First-principles data

Calculations on Mg2Zr2Ti (I4/mmm) with EAM (force field) yield a min. optical phonon freq. at Γ (imag. as negative) of 85.70 cm-1. Calculations on β-zinc orthoarsenite with optB86b-vdW (remark: doubtful) yield a m_h* (harmonic average over directions) of 2.957 m_0. With BEEF-vdW, we obtain for lithium substituting for hafnium (LiHf) in OII-hafnium oxide (site fraction 1/8) a total magnetic moment per cell of 2.996 μB and a largest on-site spin moment of 0.437 μB. Calculations on ordered YAs0.2Sb0.8 (I4/mmm) with GGA-PBEsol yield a bulk modulus of 68 GPa. With HISS, we obtain for cesium substituting for rubidium (CsRb) in Rb2Ag2HfS4 (C222) (site fraction 1/8) a calculated widest gap in the density of states around E_F of 3.229 eV and a calculated E_gap (HOMO-LUMO) of 3.229 eV. Calculations on Na3VBr6 (C2) with GGA-PBEsol yield a calculated energy band gap of 0.00 eV. Calculations on bromine substituting for tellurium (BrTe) in ZnInAsTe (R3m) (site fraction 1/7) with HSE yield a calculated widest gap in the density of states around E_F of 0.905 eV and a calculated E_gap (HOMO-LUMO) of 0.000 eV. With LDA, we obtain for Mo2Co3RhCu2 (C222) (remark: doubtful: it includes the strain energy of another functional's geometry) a mixing energy relative to MoRh2Cu and MoCo2Cu in the I4/mmm structure of 21.92 meV atom⁻¹.